Simulation summary

FeAsTe (P21/c); r2SCAN meta-GGA; formation enthalpy: -0.12 eV atom⁻¹
SnCu16La15O48 (P1); r²SCAN+U; formation enthalpy: -2.19 eV atom⁻¹
Lu2SrO4 (Cmcm); r2SCAN meta-GGA; formation enthalpy: -3.59 eV atom⁻¹
P4O7S (P-1); r2SCAN meta-GGA; formation enthalpy: -1.69 eV atom⁻¹
tetragonal spinel Cr2CuO4; r²SCAN+rVV10; formation enthalpy: -2.00 eV atom⁻¹; vs measured: formation enthalpy -1293 kJ/mol (298 K)
La2Y3Pt4 (P21/c); r2SCAN meta-GGA; formation enthalpy: -1.22 eV atom⁻¹
TbB3O6 (Pbcn); r2SCAN meta-GGA; formation enthalpy: -2.98 eV atom⁻¹
Al2Mo3Nb3 (Pmm2), no spin; r2SCAN meta-GGA; formation enthalpy: -0.25 eV atom⁻¹
In8AuAs7S32 (P1); r²SCAN+rVV10; formation enthalpy: -0.24 eV atom⁻¹
Li4As2O7 (P-1); HSE06 hybrid DFT; formation enthalpy: -1.86 eV atom⁻¹
high-temperature tetragonal NiLa2O4; r2SCAN meta-GGA; formation enthalpy: -2.96 eV atom⁻¹
VZr15Ca16O48 (P-1); r²SCAN0; formation enthalpy: -3.61 eV atom⁻¹
arsenopyrite FeAsS; r²SCAN+rVV10; formation enthalpy: -0.41 eV atom⁻¹
HgCu2GeTe2Se2 (C2); r²SCAN+rVV10; formation enthalpy: -0.20 eV atom⁻¹
Ta2Sr4O9 (P-3c1); r2SCAN meta-GGA; formation enthalpy: -3.23 eV atom⁻¹
AlZn2Nb (P4/mmm); r2SCAN meta-GGA; formation enthalpy: -0.33 eV atom⁻¹